## Sc,Nb-codoped polar orthorhombic ZrO2 (Pca2₁) with 12.5% Sc and 12.5% Nb on the cation sites, stress-free, one quasi-random Zr24Sc4Nb4O64 cell, lowest unconstrained path found for polarization reversal in 32 formula units
r2SCAN results
remark: not checked against measurements
switching barrier E_b: 31.2 meV per formula unit

## polar Pca2₁ ZrO2 containing Cd on 6.25% of cation sites together with compensating O-site vacancies on 3.12% of O sites, stress-free, one quasi-random Zr30Cd2O62 cell, uniform polarization reversal through the tetragonal structure
HSE06 on r²SCAN+rVV10 geometries results
remark: not checked against measurements
switching barrier E_b: 30.3 meV per formula unit